DFT results

| formula | symmetry | functional | result |
|---|---|---|---|
| Ca4MgAu5 | P4/mmm | r²SCAN | mean Bader charge on calcium atoms 1.39 e; mean Bader charge on magnesium atoms 1.58 e; mean Bader charge on gold atoms -1.43 e |
| Sn2O3 | C2/m | r²SCAN+rVV10 | mean Bader charge on tin atoms 1.96 e; mean Bader charge on oxygen atoms -1.31 e |
| AgCoF3 | R-3c, #167 | r²SCAN+U | mean Bader charge on silver atoms 0.80 e; mean Bader charge on cobalt atoms 1.55 e; mean Bader charge on fluorine atoms -0.78 e |
| Sr2PdPt2 | C2/c | r²SCAN | mean Bader charge on strontium atoms 1.36 e; mean Bader charge on palladium atoms -0.62 e; mean Bader charge on platinum atoms -1.05 e |
| NPtTi2 | Cmcm, #63 | r²SCAN | mean Bader charge on titanium atoms 1.58 e; mean Bader charge on platinum atoms -1.27 e; mean Bader charge on nitrogen atoms -1.89 e |
| Cl4HTl | C2/c, #15 | r²SCAN+rVV10 | mean Bader charge on thallium atoms 1.40 e; mean Bader charge on hydrogen atoms 0.43 e; mean Bader charge on chlorine atoms -0.46 e |
| CeK2MgSe4 | P2/m, #10 | r²SCAN+rVV10 | mean Bader charge on potassium atoms 0.79 e; mean Bader charge on cerium atoms 1.87 e; mean Bader charge on magnesium atoms 1.69 e; mean Bader charge on selenium atoms -1.28 e |
| GdO6RuSr2 | C2/m, #12 | r²SCAN | mean Bader charge on strontium atoms 1.63 e; mean Bader charge on gadolinium atoms 2.09 e; mean Bader charge on ruthenium atoms 2.15 e; mean Bader charge on oxygen atoms -1.25 e |